Cu4Cd2Ge2SeSTe6 [Cm], +1.5% biaxial strain in the (001) plane by N12 -> elastic strain energy 3.003 meV atom⁻¹, average of the two in-plane principal stresses (tension taken as positive) 1.356 GPa
Pb2YSbO6 [Fm-3m, no. 225], in the Ba2YSbO6 lattice by PBEsol -> median of the energy distribution of optical transitions 5.572 eV
Be2Si2NAs3 [C2] by HSE06+BSE -> median of the energy distribution of optical transitions 4.792 eV
HfTa2Fe3 [P4/mmm, no. 123], in the NbTa2Fe3 lattice by HSE06 -> magnetic moment 0.5 Bohr magnetons per atom
Ag2In2GaSn3 [C222, no. 21], -1% isotropic strain within the (100) plane by r²SCAN (remark: doubtful: the k-mesh, or the interpolation on it, may be too coarse) -> ε_⊥ (normal to the (100) plane) 1.563 %
HfS3 [Cmcm], +2% biaxial strain in the (010) plane by HSE06+D3 -> d_max from S to its first coordination shell 2.734 Å, ε_⊥ (normal to the (010) plane) -0.863 %
Mn2IrRh2PtAl2 [I-4] by r²SCAN -> magnetic moment 1.1 Bohr magnetons per atom
C12H12N2Te2 [P-1, no. 2], +1.5% uniaxial deformation along [001] by r2SCAN+rVV10 -> m_e* 1.15 mₑ
Ir2NbVO8 [Pmmm, no. 47] by HSE06 -> maximum site-projected spin moment 1.176 μ_B
AgCuCoSn [Pmmm, no. 47] by PET-OMat-S (machine-learned potential) -> enthalpy of formation 0.1 eV per atom
HgN4H8Cl2 [C2/m, no. 12], in the ZnN4H8Cl2 lattice by HSE06 -> mean nearest-neighbour (NN) spacing 1.289 Å, average Hg-site bond length (4 nearest neighbors) 2.390 Å
BaSrAg2O8 [P1, no. 1], in the BaSrCu2O8 lattice by evGW0@PBEsol -> calculated minimum vertical band gap 2.147 eV